DFT results

[PBEsol] monoclinic In4 S1 Te1 (space group Cm, monoclinic), 1:1 superlattice: calculated band gap = 0.00 eV